When orthorhombic Cu3Mn [#47] is calculated with DFT (PBE) (remark: not the ground state), the net magnetic moment is 0.93 μB per atom.
We ran DFT (r2SCAN) on orthorhombic SrEu [#65] and found that its net magnetic moment is 0.00 μB per atom.
We ran DFT (PBE) on rhombohedral LaYCr2O6 [#146] (+1% [0001] uniaxial strain) and found that its net magnetic moment is 0.00 μB per atom.
When Li2SnMn3O8 [Cc] is calculated with DFT (r2SCAN), the net magnetic moment is 0.00 μB per atom.
When tetragonal Ru2Co3Ni3 [#115] (lattice fixed to that of Fe2Co3Ni3) is calculated with DFT (r2SCAN), the net magnetic moment is 1.28 μB per atom.
When MnP-type iron(III) phosphide [#62] ((001) in-plane biaxial strain of -1.5%) is calculated with DFT (PBE), the net magnetic moment is 0.00 μB per atom.
We ran revTPSS on rhombohedral LaBiFe2O6 [#146] (ferromagnetic) and found that its net magnetic moment is 0.84 μB per atom.
We ran DFT (PBE) on ScCrH2 [Pmmm] and found that its net magnetic moment is 0.55 μB per atom.